Crystal & Space group & System & Theory & Remark & Transverse strain perpendicular to the loading direction and to [010] at 42.5% tensile strain [%] & Transverse strain perpendicular to the loading direction and to [010] at 45% tensile strain [%] & Transverse strain perpendicular to the loading direction and to [010] at 47.5% tensile strain [%] & Transverse strain perpendicular to the loading direction and to [010] at 50% tensile strain [%] & Transverse strain perpendicular to the loading direction and to [010] at 52.5% tensile strain [%] & Transverse strain perpendicular to the loading direction and to [010] at 55% tensile strain [%] \\
\hline
cobalt monoaluminide (CoAl) & Pm$\bar{3}$m & pulled along [100] under a steady isostatic pressure of 4 GPa, otherwise free to deform, stress and strain zeroed after pressurization & r2SCAN & run without spin, though a magnetic state lies lower at the highest stress; past the first instability in r2SCAN & -10.0 & -10.3 & -10.5 & -10.8 & -11.0 & -11.2 \\